| Crystal | Symmetry | System | Method | Remark | Result |
|---|---|---|---|---|---|
| ferroelectric orthorhombic hafnium dioxide | - | O-site F neighboring Hf-site Mg, charge 0, spin 1/2, on the O site with 3 Hf at a mean 2.10 Å, about C1 symmetry, nucleus: Hf with 7 O at 2.02 to 2.27 Å, 2.27 Å from the atom with the most spin | DD-PBE0 on HSE06 geometries | this charge is never the stable one; the electron may be partly the host's own | Voronoi spin population of the atom -0.011 electrons |
| Zr on Mo's site beside an adatom of H in free-standing monolayer 2H-MoSe2 | - | - | rev-vdW-DF2 | the same atoms are lower as another defect; not checked against measurements | formation energy when neutral (from hcp Zr, H2 gas and bcc Mo) -0.16 eV |
| dimerized Ge(100)-(2×1) with one terminal Ge-H bond per dimer atom | - | etch step (*Ge)Ge(OH)3 + HF(g) → *GeH + GeF(OH)3(g) (HF breaking the last Ge-Ge back bond; once the site has reacted with 2 H2O), computational cell spanning 1.28 nm² in the surface plane | RPBE//r2SCAN+rVV10 | r2SCAN+rVV10 missed its lab check on barriers | E_act (adsorbed reactants → TS) 1.86 eV; ΔE‡ measured from the separated reactants 1.59 eV |
| single Mo adatom on Cr-substituted Cu(100) (Cr in 1/4 of the top layer) | - | - | r2SCAN+rVV10 | not checked against measurements; the program warned about an electronic state; functionals disagree on its spin; the added element's arrangement is assumed | surface exchange barrier 0.637 eV |
| bare (0001)-oriented Ru | - | band of the umbrella of CH3 bonded to C (2 modes per cell) at the reacting site after the step ZnEt* → Zn* + Et* (earlier: ZnEt2 dissociates at its bond to Et), cell covering 1.0 square nanometres | rev-vdW-DF2 | not checked against measurements; the product may have lower forms | infrared intensity per cell for polarization perpendicular to the surface 0.6 km/mol |
| ScN cluster model ScCl₂(H₂O)-NHSc(OH)₂(H₂O) in the intermediate state of its Sc–N bond-breaking reaction with H₃PO₄ in water | - | 3 further explicit waters, etchant at 1 mol/L, a path on which the metal first binds the new group; at this point: with the bond whole and a new group other than water on the metal | ωB97M-V/SMD//B3LYP-D4 | - | bond order (Wiberg) of the Sc–N linkage to the departing fragment 0.42; q_IAO(central Sc) 1.15 e; leaving N atom charge (IAO) -0.99 e |
| the reaction Mo((CH3)3CN)2* → Mo((CH3)3CN)* + (CH3)3CN* on Mo/N-terminated β-Mo2N(001) | - | - | harmonic transition-state theory on r2SCAN+rVV10//rev-vdW-DF2 | the same calculation in rev-vdW-DF2 missed its lab check on barriers; the program warned about an electronic state | log10 kf(200 °C) in s⁻¹ -6.5; log10 kf(300 °C) in s⁻¹ -3.0; log10 kf(400 °C) in s⁻¹ -0.6; log10 of the reverse rate constant in s⁻¹ at 300 °C, per site at unit coverages 8.9 |
| CH adsorbed on Rh(211) precovered with 5.6 C per nm² | - | 1.07 nm² cell | rev-vdW-DF2 | the layer rearranges into a lower form than its reference | shortest C–Rh bond length between adsorbate and surface 1.96 angstrom; carbon–hydrogen bond length in the adsorbate 1.10 angstrom |
| gas-phase dissociative electron attachment e⁻ + NbF5(NMe3) → NbF4(NMe3)⁻ + F | - | - | B2GP-PLYP-D3(BJ)//ωB97X-D3(BJ) | not checked against measurements | thermodynamic threshold (T = 0 K) 4.81 eV |
| TaCl₅ + HBr → TaBrCl₄ + HCl (gas-phase protonolysis) | - | - | ωB97X-D3(BJ) | - | activation entropy at 298 K and 1 bar relative to the separated reactants on the singlet surface -143.2 J/(mol K); ZPE(TS) − ΣZPE(isolated reactants) for the singlet path -2.7 kJ mol⁻¹ |
| a regular Si-Si bond near the interface of SiO2 on Si(001) (model 2) | - | 1.9 Å into the Si from interface 1, total charge 0, reaction: Si-Si + HCl → Si-Cl + H-Si | r2SCAN+rVV10 + transition-state theory with a kT/h prefactor | one path at one site in one model; not checked against measurements | log10 of the ZPE-corrected forward rate constant in s⁻¹ at 125 °C 3.8; log10 of the ZPE-corrected forward rate constant in s⁻¹ at 400 °C 7.7; log10 k_−1 (k_−1 in s⁻¹, reverse step, ZPE-corrected) at 125 °C -2.8; log10 k_−1 (k_−1 in s⁻¹, reverse step, ZPE-corrected) at 400 °C 3.8 |
| oxidation of the germanium model compound GeH₂(GeH₃)–GeH₃ at its Ge–Ge bond by the HO₂⁻ anion in water | - | +1 explicit H2O, [etchant] = 1 M, one-step oxidation mechanism | r2SCAN-D4/SMD//B3LYP-D4 | this method missed its lab check; with so few waters the barrier may be far off; ωB97M-V's barriers for Ge and SiGe are far above those from measured etch rates | maximum Gibbs energy rise from the reactants or any minimum to a later transition state at 25 °C 70.7 kJ mol⁻¹; base-10 logarithm of the per-bond Eyring rate in s⁻¹ at 25 °C and an etchant concentration of 1 mol L⁻¹ 0.4 |
| nickel disilicide | Fm3̄m, no. 225 | N in an interstitial position, P_NH₃ = P_H₂ = 1 bar, solid solution only, compounds not considered | DFT (r2SCAN) | not checked against measurements | log10 of the nitrogen solubility (atoms per host atom) at 100 °C -27.8; log10 of the nitrogen solubility (atoms per host atom) at 400 °C -14.5; log10 of the nitrogen solubility (atoms per host atom) at 800 °C -8.1 |
| α-aluminium oxide | - | Al-site Hf neighboring Al-site Y, charge +1, atom: O with 2 Al at 1.87 to 1.88 Å, 1 Hf at 2.09 Å and 1 Y at 2.36 Å, 2.1 Å from the defect | r2SCAN ΔSCF | such values missed their lab check | EB(O 1s) − EB(O 1s, perfect crystal) 0.16 eV; O 1s BE shift due to initial-state effects, relative to the perfect lattice 0.49 eV; final-state contribution to the O 1s core-level shift relative to the perfect crystal -0.33 eV |
| amorphous In-Ga-Zn-O (In:Ga:Zn = 3:1:1) | - | O atom (bonded to 2 In and 2 Zn; to 1 In and 2 Zn without the defect; 2.81 Å from the defect) at an O vacancy holding one H (charge +1; as H on metal; the missing O was bonded to 2 In and 2 Zn; nearest metals Zn at 1.5 Å, In at 2.2 Å, In at 2.3 Å, Zn at 2.3 Å and Zn at 3.4 Å) | DFT (r2SCAN) | not checked against measurements; a learned potential made the glass; without the cell's charged background, about 0.2 eV higher per unit of positive charge; with the core hole its sign may differ | initial-state chemical shift of the O 1s binding energy from its mean in the defect-free film 0.01 eV; O 1s binding energy shift without final-state effects, relative to the same atom in the absence of the defect 0.18 eV |
| clean RuO₂(110) surface | - | ordered monolayer of the phosphonic acid C6H7O3P (R-PO(OH)2 → RPO3H* + H*, R = phenyl, H* on a surface anion), packing density 5.1 molecules/nm², 2 per supercell | r2SCAN+rVV10 on rev-vdW-DF2 geometries | not checked against measurements; r2SCAN+rVV10's magnetism here may be an artefact; not every molecule is bonded to the surface; protons moved, so the layer isn't quite the equation's product; without spin, though the layer may be magnetic | monolayer formation energy per molecule from the uncoated substrate and the vapor (negative values favorable) -2.75 eV |
| zinc-blende boron nitride | - | B-site C neighboring N-site O, charge 0, C3v symmetry, atom: the defect's C, with 3 N as neighbours | DFT (r2SCAN) | - | largest wavenumber from the one-atom partial Hessian (rest of the lattice frozen) 1021 1/cm; single-atom vibrational frequency along the axis of intermediate stiffness with all other atoms frozen 1017 1/cm; lowest vibrational wavenumber from the single-atom partial Hessian (all other atoms frozen) 508 1/cm; highest single-atom vibrational wavenumber in a 96-site cell with one k-point and all other atoms frozen 1036 1/cm |
| Y₂O₃ (amorphous) | - | one triplet O2 molecule | rev-vdW-DF2 on r2SCAN+rVV10 geometries | not checked against measurements; a learned potential made the glass; the search can miss sites where the gas takes an electron or reacts; in some cells counted from a lower form of the glass, or the gas is partly an ion, which semilocal DFT favours, or some of the gas's spin passes to the glass, or another electronic state may be lower | incorporation energy at the lowest-energy site (relative to the isolated gas species, negative if bound, median of 5 supercells) 0.01 eV |
| TiSi2 | Fddd | randomly placed W atoms on Ti sites, 2.9 per 100 lattice sites, or 9% of the Ti sites | r2SCAN on PBEsol geometries | - | N(EF) 0.28 states/(eV atom) |
| antiferrodistortive strontium titanium oxide | - | Ti-site Rh, charge +1, spin 1, about C1 symmetry, nucleus: O with 1 Rh at 1.86 Å, 1 Ti at 2.16 Å and 2 Sr at 2.69 Å, 1.86 Å from the atom with the most spin | r2SCAN on HSE06 geometries | some of the distortion may be the host's own | CQ(¹⁷O) -3.54 MHz; Voronoi spin population of the atom 0.329 electrons |
| a-In₂O₃ | - | In atom (neighbours O at 2.10, 2.11, 2.12 and 2.16 Å; H at 1.99 Å; nearest metal In at 3.09 Å; 1.99 Å from the defect) at an O vacancy holding two H (charge 0; as two H on metals; the missing O was bonded to 4 In; nearest metals In at 2.0 Å, In at 2.2 Å, In at 2.3 Å, In at 2.4 Å and In at 3.3 Å) | HSE06 on r2SCAN geometries | such values missed their lab check, which had only other elements; a learned potential made the glass | ¹¹⁵In nuclear quadrupole coupling constant (C_Q) -158 MHz; quadrupole asymmetry parameter η 0.12 |
| adsorbate-free Al (111) facet | - | C atom (bonded to 2 F and C, and to Al of the surface; one of 2 alike) of intact adsorbed hexafluorobutadiene, coverage = 0.91/nm2 | PBEsol ΔSCF on r2SCAN+rVV10 geometries | its lab check passed, but had no case like this; at best metastable, as a reacted form is lower | binding energy of the C 1s photoemission line (zero at the Fermi level, calibrated using one measured line) 287.75 eV |
| amorphous In-Zn oxide (In:Zn = 1:1) | - | In atom (bonded to 4 O; to 5 O without the defect; 2.17 Å from the defect) at an O vacancy (charge +2; the missing O was bonded to 1 In and 2 Zn; nearest metals Zn at 2.0 Å, Zn at 2.1 Å, In at 2.2 Å, Zn at 3.4 Å and Zn at 3.6 Å) | HSE06 on r2SCAN geometries | such values missed their lab check, which had only other elements; a learned potential made the glass | ¹¹⁵In nuclear quadrupole coupling constant (C_Q) 316 MHz |
| SnO₂ (space group P42/mnm) with 1.04% of the O atoms replaced by S (5.7×10²⁰ cm⁻³) | - | periodic charge-neutral dopants, lattice of the undoped crystal from r2SCAN, site point group m, no spin-orbit coupling | LAK on r2SCAN geometries | not checked against measurements; another form is close in energy, and other methods may prefer it | conduction band velocity normalized to the undoped band's at the level one electron per dopant would reach (corrected for the dopant array's band folding) 0.99; conduction-band spectral weight after unfolding, at the energy one electron per impurity atom would reach 99 %; projection of the conduction band onto S atoms at the Fermi energy for one electron per dopant atom 0.7 %; host CB weight on the substitution site before doping (at EF for one electron per dopant) 0.4 % |